Within r2SCAN+U, NaGdTi2O6 in Pmc21 is found to have a shear modulus of 88 GPa and a Young's modulus of 225 GPa.

Within r2SCAN+rVV10, Hg1 Pm4 S2 in Cmcm, orthorhombic is found to have a shear modulus of 31 GPa and a Young's modulus of 82 GPa.

Al7 C3 N3 in P63mc, hexagonal was studied in r2SCAN, where its shear modulus equals 113 GPa and its Young's modulus equals 281 GPa.

MgBi2 in C2/m was studied in r2SCAN+rVV10, for the best-conducting or the mean polarisation, where its energy of the lowest plasmon for the best-conducting or the mean polarisation equals 13.05 eV.

Fe2(C2O4)(HPO4)2·4H2O in P21/c was studied in r2SCAN+U, where its density equals 2.48 g/cm³ and its energy above competing phases equals 22 meV/atom.

the (10-10) ordered AgIn0.5Al0.5O2 surface in P-3m1, trigonal was studied in r2SCAN, where its surface energy equals 0.58 J/m2.

In1 Na1 O6 Si2 in C2/c, monoclinic was studied in DD-r2SCANH with spin-orbit coupling, where its excess of the least direct gap over the band gap by DD-r2SCANH equals 0.14 eV.

Ce2 O6 Th1 in Immm, orthorhombic (element: O) was studied in r2SCAN, initial state alone, where its mean initial-state estimate of the O 1s binding energy equals 526.29 eV and its range of the initial-state estimates of O 1s over the sites equals 0.05 eV.